crystal	space group	case	functional	remark	result
ordered Sn0.2Ge0.8Se0.4Te0.6	R3m, No. 160	substitutional Bi impurity at the Se site (Bi_Se) (site 1 of 2), substitution level 1/8	DFT (r2SCAN)	-	computed largest eigenvalue gap in the neighborhood of the Fermi level 0.209 eV; computed HOMO-LUMO energy gap ΔEHL 0.000 eV
CaCu6O8	Fm-3m	Cl substituting for O, 1 in 32	DFT-PBEsol	-	ΔE_sub 1.57 eV
Pd5Sn	R32, No. 155	(10-10) surface, 8.3 Å slab	HSE12s	-	computed E_gap 0.00 eV
KSnF3	R-3, No. 148	(10-11) surface, 10.7 Å slab	DFT (LDA)	-	valence band maximum below the vacuum level 5.31 eV
BaPt4Al4	I4/m, No. 87	-	PET-MAD-S 1.6 (machine-learned potential)	-	min. optical phonon freq. at Γ (imag. as negative) 36.02 1/cm
ordered GeHf0.5Ti0.5O3	R3m, No. 160	neutral Ge vacancy (V_Ge) (site 1 of 2), 40 atoms per supercell, pure elements as reference	hybrid DFT (HSE06)	doubtful: it includes the strain energy of another functional's geometry	formation enthalpy 3.05 eV
MgRuIrGe	F-43m, No. 216	neutral Ge vacancy (V_Ge), 32-site supercell	optB88-vdW	-	density of states within about 0.4 eV of the Fermi energy 0.699 states/eV per atom
Zr2TiS4Se2	Cm	-	DFT (LDA)	doubtful: it includes the strain energy of another functional's geometry	E_f -1.45 eV per atom
ordered Ag3Ga0.5Al0.5	P4/mmm, No. 123	substitutional Li impurity at the Ag site (Li_Ag) (next to 8 Ag and 4 Ga), substitution level 1/24	MACE-MPA-0 (machine-learned potential)	-	ΔE_sub -0.71 eV
Ba2ZnSn	Fm-3m	(110) surface, 5.8 Å film	TM	doubtful	E_vac − EF 2.51 eV
Ru9Zn7Sb8	Fm-3m, No. 225	substitutional In impurity at the Zn site (In_Zn) (8-fold site), substitution level 1/7	DFT (r2SCAN)	-	unit cell dimension a 12.00 angstrom; average distance from the dopant site to its 8 nearest neighbors 2.611 angstrom; volume change per atom 2.335 %
Ba3SiO5	I4/mcm, No. 140	substitutional Li impurity at the Si site (Li_Si), substitution level 1/4	DFT-PBEsol	-	total magnetic moment per cell 3 Bohr magnetons; largest local magnetic moment (spin contribution) 0.428 Bohr magnetons
CsGaP	Immm, No. 71	-	DFT-PBEsol	without LO-TO splitting	highest optical phonon frequency at Γ 345 1/cm
Y6SiAs2Se3	C2/m, No. 12	neutral As vacancy (V_As), 36 atoms per supercell, pure elements as reference	DFT-PBEsol	-	formation enthalpy 3.72 eV
RuIr3Co	C2/m, No. 12	-	hybrid DFT (HSE06)	-	magnetization M 0.53 μB/atom
InSbGeTe4	R3m	neutral Ge vacancy, 28-atom cell, from the pure elements	DFT (LDA)	doubtful: it includes the strain energy of another functional's geometry	formation enthalpy 1.14 eV